According to AMSET without the carriers' screening of phonons (r²SCAN's bands fitted to HSE06's, with spin-orbit coupling), ScSbTe3 (space group R3m, rhombohedral) (temperature: 300, bands: hse06, carriers: holes, doping: 19) has a share of polar phonons in the pure crystal's scattering of holes at 300 K of 89 %, a rate at which polar phonons scatter holes in the pure crystal at 300 K of 63.9 per ps and a Seebeck coefficient with 10¹⁹ holes per cm³ at 300 K by AMSET of 204 μV/K. According to AMSET (r²SCAN's bands fitted to HSE06's, with spin-orbit coupling), KTiTaO5 (space group Pnma, orthorhombic) (temperature: 300, bands: hse06, carriers: holes, doping: 19) has a share of polar phonons in the pure crystal's scattering of holes at 300 K of 85 % and a Seebeck coefficient with 10¹⁹ holes per cm³ at 300 K by AMSET of 575 μV/K. According to AMSET without the carriers' screening of phonons (r²SCAN's bands fitted to HSE06's, with spin-orbit coupling), rocksalt PbTe has a share of polar phonons in the pure crystal's scattering of holes at 300 K of 96 %, a ratio of the best axis's peak power factor with holes at 300 K by AMSET to the worst axis's at that doping of 1.0, a peak power factor with holes at 300 K by AMSET along the best axis of 45.3 μW/(cm K²), a conductivity with 10¹⁹ holes per cm³ at 300 K by AMSET of 921 S/cm and a mobility with 10¹⁹ holes per cm³ at 300 K by AMSET of 575 cm²/(V s). According to AMSET without the carriers' screening of phonons (r²SCAN's bands fitted to HSE06's, with spin-orbit coupling), Pb2PoTe (space group Fd-3m, cubic) (temperature: 300, bands: hse06, carriers: holes, doping: 19) has a share of polar phonons in the pure crystal's scattering of holes at 300 K of 92 %, a rate at which polar phonons scatter holes in the pure crystal at 300 K of 30.4 per ps, a conductivity with 10¹⁹ holes per cm³ at 300 K by AMSET of 771 S/cm and a Seebeck coefficient with 10¹⁹ holes per cm³ at 300 K by AMSET of 311 μV/K. At the AMSET without the carriers' screening of phonons (r²SCAN's bands fitted to HSE06's, with spin-orbit coupling) level, hexagonal antiperovskite Ba3BiN shows a share of polar phonons in the pure crystal's scattering of holes at 300 K of 99 %, a ratio of the best axis's peak power factor with holes at 300 K by AMSET to the worst axis's at that doping of 1.7, a peak power factor with holes at 300 K by AMSET along the best axis of 4.1 μW/(cm K²), a conductivity with 10¹⁹ holes per cm³ at 300 K by AMSET of 110 S/cm and a mobility with 10¹⁹ holes per cm³ at 300 K by AMSET of 68 cm²/(V s). At the AMSET without the carriers' screening of phonons (r²SCAN's bands fitted to HSE06's, with spin-orbit coupling) level, TlBiTeSe (space group R3m, rhombohedral) (temperature: 300, bands: hse06, carriers: holes, doping: 19) shows a share of polar phonons in the pure crystal's scattering of holes at 300 K of 93 %, a rate at which polar phonons scatter holes in the pure crystal at 300 K of 41.6 per ps, a conductivity with 10¹⁹ holes per cm³ at 300 K by AMSET of 317 S/cm and a Seebeck coefficient with 10¹⁹ holes per cm³ at 300 K by AMSET of 214 μV/K. According to AMSET without the carriers' screening of phonons (r²SCAN's bands fitted to HSE06's, with spin-orbit coupling), Ag2CdSnSe4 (space group Pc, monoclinic) has a share of polar phonons in the pure crystal's scattering of holes at 300 K of 93 %, a ratio of the best axis's peak power factor with holes at 300 K by AMSET to the worst axis's at that doping of 1.1, a peak power factor with holes at 300 K by AMSET along the best axis of 6.4 μW/(cm K²), a conductivity with 10¹⁹ holes per cm³ at 300 K by AMSET of 33 S/cm and a mobility with 10¹⁹ holes per cm³ at 300 K by AMSET of 21 cm²/(V s).